Computed values

compound	symmetry	case	method	remark	result
SrCl4	P-1	-	r2SCAN+D3(BJ)-ATM	-	lowest zone-centre optic mode frequency (negative when imaginary) 50.37 cm^-1; orientationally averaged electronic relative permittivity εr,∞ 3.355; static refractive index n(0) averaged over directions 1.832
AgAsO3	C2/m	-	PET-OMAD-S (machine-learned potential)	-	lowest zone-centre optic mode frequency (negative when imaginary) 59.41 cm^-1
KSrRhF6	P312	-	DFT-r2SCAN	-	lowest zone-centre optic mode frequency (negative when imaginary) -59.27 cm^-1; orientationally averaged electronic relative permittivity εr,∞ 2.281; static refractive index n(0) averaged over directions 1.510; birefringence n∥ − n⊥ relative to the optic axis -0.017
Nb3CuAu2Zn6	Cmmm	-2.4% uniaxial strain along [010]	DFT-PBEsol	-	lowest zone-centre optic mode frequency (negative when imaginary) 46.26 cm^-1
Zr3NbN2	Amm2	-	PET-MAD-S 1.6 (machine-learned potential)	-	lowest zone-centre optic mode frequency (negative when imaginary) 82.25 cm^-1
Pd2CuSn2	P-3m1	on the lattice of Pd2AgSn2	PET-OMat-S (machine-learned potential)	-	lowest zone-centre optic mode frequency (negative when imaginary) 49.66 cm^-1
RhAsS	Pca21	-	DFT-PBEsol	-	lowest zone-centre optic mode frequency (negative when imaginary) 142.0 cm^-1; κl,avg (300 K) 33.63 W m-1 K-1; direction-averaged lattice contribution to the thermal conductivity at room temperature with every element isotopically pure 33.72 W m-1 K-1
BaAu2Si2	I4/mmm	-	DFT-HSE06	-	lowest zone-centre optic mode frequency (negative when imaginary) 50.83 cm^-1
CoGe2	Fm-3m	on the lattice of CoSi2	optB88-vdW	-	lowest zone-centre optic mode frequency (negative when imaginary) 238.9 cm^-1
VSiW	I4mm	-	DFT-HSE06	doubtful: differences from other cells or methods may come from unequal k-meshes, smearings or other settings	lowest zone-centre optic mode frequency (negative when imaginary) 154.1 cm^-1
Pd2CuZn6	P-62m	-	MACE-MPA-0 (machine-learned potential)	-	lowest zone-centre optic mode frequency (negative when imaginary) 26.91 cm^-1
Pb2GeSn	P3m1	-	DFT (LDA)	-	lowest zone-centre optic mode frequency (negative when imaginary) 22.44 cm^-1